Simulation summary

1. single zirconium adatom at the B-type step edge, with its triangular microfacet, on copper (111): r²SCAN+rVV10 (remark: the adatom is metastable, as it's lower once it enters or rearranges the surface) shortest distance to an Cu atom at the bottom of the step 2.57 Å, net Bader charge at the bottom of the step 1.31 e, unsigned Hirshfeld atomic spin moment at the foot of the step 0.47 μB